First-principles data

[r2SCAN] amorphous In-Ga-Zn-O (In:Ga:Zn = 2:1:2), Ga atom (neighbours O at 1.86, 1.89 and 1.90 Å; H at 1.53 Å; nearest metal In at 2.96 Å; 1.53 Å from the defect) at an O vacancy holding two H (charge 0; as two H on metals; the missing O was bonded to 3 In and 1 Ga; nearest metals Ga at 1.9 Å, In at 2.3 Å, In at 2.6 Å, In at 2.6 Å and Ga at 3.3 Å) (remark: not checked against measurements; a learned potential made the glass; with the core hole its sign may differ): initial-state Ga 1s core-level shift (CLS) from the mean Ga binding energy in the defect-free film = 0.37 eV, initial-state ΔBE(Ga 1s) vs. the same atom without the defect = 0.11 eV
[r2SCAN] amorphous InGaZnO4 of low density (5.24 g/cm³), Ga atom (bonded to 4 O; 3.65 Å from the defect) at an O vacancy (charge 0; the missing O was bonded to 2 Ga and 1 Zn; nearest metals Zn at 1.4 Å, Ga at 1.7 Å, Ga at 2.8 Å, Ga at 3.6 Å and In at 3.7 Å) (remark: not checked against measurements; a learned potential made the glass; with the core hole its sign may differ): initial-state Ga 1s core-level shift (CLS) from the mean Ga binding energy in the defect-free film = -0.51 eV, initial-state ΔBE(Ga 1s) vs. the same atom without the defect = -0.45 eV
[r2SCAN] amorphous In-Ga-Zn-O (In:Ga:Zn = 5:1:3), Ga atom (bonded to 4 O; 3.22 Å from the defect) at interstitial H (charge -1; as H on metal; nearest metals Zn at 1.7 Å, In at 1.8 Å, Zn at 2.6 Å, Zn at 3.1 Å and Ga at 3.2 Å) (remark: not checked against measurements; a learned potential made the glass; usually not the lowest form at this charge; without the cell's charged background, about 0.2 eV higher per unit of positive charge; with the core hole its sign may differ): initial-state Ga 1s core-level shift (CLS) from the mean Ga binding energy in the defect-free film = -0.60 eV, initial-state ΔBE(Ga 1s) vs. the same atom without the defect = -0.06 eV
[r2SCAN] amorphous Ga2O3, Ga atom (bonded to 5 O; 2.53 Å from the defect) at an O vacancy holding one H (charge +1; as H on metal; the missing O was bonded to 3 Ga; nearest metals Ga at 1.7 Å, Ga at 2.5 Å, Ga at 2.6 Å, Ga at 3.6 Å and Ga at 3.6 Å) (remark: not checked against measurements; a learned potential made the glass; includes a lasting rearrangement of the glass; without the cell's charged background, about 0.2 eV higher per unit of positive charge; with the core hole its sign may differ): initial-state Ga 1s core-level shift (CLS) from the mean Ga binding energy in the defect-free film = 0.26 eV, initial-state ΔBE(Ga 1s) vs. the same atom without the defect = 0.06 eV
[r2SCAN] amorphous In-Ga mixed oxide with a molar In-to-Ga ratio of 1:2, Ga atom (bonded to 4 O; 3.73 Å from the defect) at interstitial H (charge +1; as a hydroxyl; nearest metals Ga at 2.5 Å, Ga at 2.6 Å, In at 2.7 Å, Ga at 2.7 Å and In at 2.9 Å) (remark: not checked against measurements; a learned potential made the glass; includes a lasting rearrangement of the glass; without the cell's charged background, about 0.2 eV higher per unit of positive charge; with the core hole its sign may differ): initial-state Ga 1s core-level shift (CLS) from the mean Ga binding energy in the defect-free film = 0.62 eV, initial-state ΔBE(Ga 1s) vs. the same atom without the defect = 0.18 eV
[r2SCAN] amorphous In-Ga-Zn-O (In:Ga:Zn = 3:1:1), Ga atom (bonded to 4 O; 3.07 Å from the defect) at interstitial H (charge -1; as H on metal; nearest metals Ga at 1.6 Å, Ga at 2.1 Å, Ga at 3.1 Å, In at 3.2 Å and In at 3.2 Å) (remark: not checked against measurements; a learned potential made the glass; usually not the lowest form at this charge; without the cell's charged background, about 0.2 eV higher per unit of positive charge; with the core hole its sign may differ): initial-state Ga 1s core-level shift (CLS) from the mean Ga binding energy in the defect-free film = -0.33 eV, initial-state ΔBE(Ga 1s) vs. the same atom without the defect = -0.46 eV
[r2SCAN] amorphous In-Ga-Zn-O (In:Ga:Zn = 1:1:4), Ga atom (bonded to 4 O; 3.34 Å from the defect) at interstitial H (charge -1; as H on metal; nearest metals Ga at 1.6 Å, Zn at 2.6 Å, Zn at 2.9 Å, Zn at 3.0 Å and Zn at 3.0 Å) (remark: not checked against measurements; a learned potential made the glass; usually not the lowest form at this charge; without the cell's charged background, about 0.2 eV higher per unit of positive charge; with the core hole its sign may differ): initial-state Ga 1s core-level shift (CLS) from the mean Ga binding energy in the defect-free film = -0.01 eV, initial-state ΔBE(Ga 1s) vs. the same atom without the defect = 0.04 eV
[r2SCAN] amorphous In-Ga mixed oxide with a molar In-to-Ga ratio of 3:1, Ga atom (bonded to 4 O; 3.76 Å from the defect) at an O vacancy (charge 0; the missing O was bonded to 3 In; nearest metals In at 1.8 Å, In at 2.2 Å, In at 2.3 Å, In at 2.8 Å and Ga at 3.8 Å) (remark: not checked against measurements; a learned potential made the glass; with the core hole its sign may differ): initial-state Ga 1s core-level shift (CLS) from the mean Ga binding energy in the defect-free film = 0.08 eV, initial-state ΔBE(Ga 1s) vs. the same atom without the defect = 0.09 eV
[r2SCAN] amorphous In-Ga-Zn oxide (In:Ga:Zn = 2:1:1), Ga atom (bonded to 4 O; 2.76 Å from the defect) at an O vacancy holding two H (charge 0; as two H on metals; the missing O was bonded to 1 In, 1 Ga and 1 Zn; nearest metals Zn at 1.5 Å, Ga at 2.0 Å, In at 2.2 Å, Ga at 2.8 Å and Zn at 3.7 Å) (remark: not checked against measurements; a learned potential made the glass; with the core hole its sign may differ): initial-state Ga 1s core-level shift (CLS) from the mean Ga binding energy in the defect-free film = 0.34 eV, initial-state ΔBE(Ga 1s) vs. the same atom without the defect = -0.08 eV
[r2SCAN] amorphous In-Ga-Zn-O (In:Ga:Zn = 1:3:2), Ga atom (neighbours O at 1.78, 1.83, 1.88 and 2.04 Å; nearest metal Ga at 2.85 Å; 3.0 Å from the defect) at an O vacancy (charge +2; the missing O was bonded to 1 In and 2 Ga; nearest metals Ga at 2.2 Å, In at 2.6 Å, Ga at 3.0 Å, Zn at 3.4 Å and In at 3.5 Å) (remark: not checked against measurements; a learned potential made the glass; includes a lasting rearrangement of the glass; without the cell's charged background, about 0.2 eV higher per unit of positive charge; with the core hole its sign may differ): initial-state Ga 1s core-level shift (CLS) from the mean Ga binding energy in the defect-free film = 0.67 eV, initial-state ΔBE(Ga 1s) vs. the same atom without the defect = 0.37 eV
[r2SCAN] amorphous In-Ga mixed oxide with a molar In-to-Ga ratio of 1:5, Ga atom (neighbours O at 1.88, 1.88, 1.93 and 1.97 Å; H at 1.69 Å; nearest metal Ga at 2.79 Å; 1.69 Å from the defect) at interstitial H (charge -1; as H on metal; nearest metals Ga at 1.7 Å, Ga at 1.8 Å, Ga at 2.3 Å, Ga at 2.8 Å and In at 3.3 Å) (remark: not checked against measurements; a learned potential made the glass; usually not the lowest form at this charge; without the cell's charged background, about 0.2 eV higher per unit of positive charge; with the core hole its sign may differ): initial-state Ga 1s core-level shift (CLS) from the mean Ga binding energy in the defect-free film = -0.28 eV, initial-state ΔBE(Ga 1s) vs. the same atom without the defect = -0.48 eV
[r2SCAN] amorphous In-Ga-Zn-O (In:Ga:Zn = 4:2:3), Ga atom (bonded to 4 O; 3.88 Å from the defect) at interstitial H (charge +1; as a hydroxyl; nearest metals Zn at 2.3 Å, Zn at 2.4 Å, Zn at 2.8 Å, In at 2.9 Å and Zn at 2.9 Å) (remark: not checked against measurements; a learned potential made the glass; without the cell's charged background, about 0.2 eV higher per unit of positive charge; with the core hole its sign may differ): initial-state Ga 1s core-level shift (CLS) from the mean Ga binding energy in the defect-free film = -0.18 eV, initial-state ΔBE(Ga 1s) vs. the same atom without the defect = 0.16 eV